First-principles data

- Mo6AgTe6 (#12): r2SCAN+rVV10 hyperbolic bandwidth 0.00 eV, mean interband ε″ (800–2500 nm) 6.1
- AlGa2Zn6 (#2): r²SCAN hyperbolic bandwidth 0.00 eV, mean interband ε″ (800–2500 nm) 60
- Ir2La4Br (#166): r2SCAN+rVV10 hyperbolic bandwidth 0.00 eV, mean interband ε″ (800–2500 nm) 25
- RhMg2Ge (#194): r²SCAN hyperbolic bandwidth 0.27 eV, mean interband ε″ (800–2500 nm) 18
- SnAlAu3Ca (#15): r²SCAN hyperbolic bandwidth 0.00 eV, mean interband ε″ (800–2500 nm) 59
- Fe5Co2 (R-3m): r²SCAN hyperbolic bandwidth 0.00 eV, mean interband ε″ (800–2500 nm) 26
- GaIn3Sr4 (#25): r²SCAN hyperbolic bandwidth 0.92 eV, mean interband ε″ (800–2500 nm) 18
- SnCa2SbN (#123): r²SCAN hyperbolic bandwidth 0.00 eV, mean interband ε″ (800–2500 nm) 29
- Sc4GeSiN2 (#187): r²SCAN hyperbolic bandwidth 0.00 eV, mean interband ε″ (800–2500 nm) 26
- Sn2GaIn5 (#55): r²SCAN hyperbolic bandwidth 0.00 eV, mean interband ε″ (800–2500 nm) 87
- MoWNb3 (#12): r²SCAN hyperbolic bandwidth 0.00 eV, mean interband ε″ (800–2500 nm) 37
- PtRhSrSi2 (#119): r²SCAN hyperbolic bandwidth 0.00 eV, mean interband ε″ (800–2500 nm) 27
- Y2Pt4ZnAl3 (P-4m2): r²SCAN hyperbolic bandwidth 0.00 eV, mean interband ε″ (800–2500 nm) 40
- PtTe (Cmcm): r²SCAN hyperbolic bandwidth 0.00 eV, mean interband ε″ (800–2500 nm) 28
- AlAg2Mg4 (#166): r²SCAN hyperbolic bandwidth 0.00 eV, mean interband ε″ (800–2500 nm) 34
- ScZn4 (I4/mmm): r²SCAN hyperbolic bandwidth 0.00 eV, mean interband ε″ (800–2500 nm) 26
- Ga4PtPd3Y2 (#115): r²SCAN hyperbolic bandwidth 0.00 eV, mean interband ε″ (800–2500 nm) 43
- CuMg11Y (#12): r²SCAN hyperbolic bandwidth 0.00 eV, mean interband ε″ (800–2500 nm) 57
- Ni2Sc3 (#148): r²SCAN hyperbolic bandwidth 0.00 eV, mean interband ε″ (800–2500 nm) 44
- InNiMg4 (#71): r²SCAN hyperbolic bandwidth 0.00 eV, mean interband ε″ (800–2500 nm) 55
- InRh8Ca3 (#160): r²SCAN hyperbolic bandwidth 0.00 eV, mean interband ε″ (800–2500 nm) 57
- Ga2ZnLa8 (#12): r²SCAN hyperbolic bandwidth 0.00 eV, mean interband ε″ (800–2500 nm) 52
- Al2MgSr2 (#71): r²SCAN hyperbolic bandwidth 0.19 eV, mean interband ε″ (800–2500 nm) 31
- Mg3Ag8 (C2/m): r²SCAN hyperbolic bandwidth 0.00 eV, mean interband ε″ (800–2500 nm) 18
- BaMg9Pt2 (I41/amd): r²SCAN hyperbolic bandwidth 0.00 eV, mean interband ε″ (800–2500 nm) 51
- Al2CaGe2 (#194): r²SCAN hyperbolic bandwidth 0.00 eV, mean interband ε″ (800–2500 nm) 2.0
- In5PdBa (#123): r²SCAN hyperbolic bandwidth 0.00 eV, mean interband ε″ (800–2500 nm) 48
- Zn3MgLa4 (#47): r²SCAN hyperbolic bandwidth 0.00 eV, mean interband ε″ (800–2500 nm) 31
- ZnCu5Mg2 (#123): r²SCAN hyperbolic bandwidth 0.00 eV, mean interband ε″ (800–2500 nm) 11
- AgPd4Sr2Sb3 (#115): r²SCAN hyperbolic bandwidth 0.00 eV, mean interband ε″ (800–2500 nm) 22
- Ca5PdZn4 (P4/mmm): r²SCAN hyperbolic bandwidth 0.00 eV, mean interband ε″ (800–2500 nm) 18
- AuSc (#11): r²SCAN hyperbolic bandwidth 0.00 eV, mean interband ε″ (800–2500 nm) 40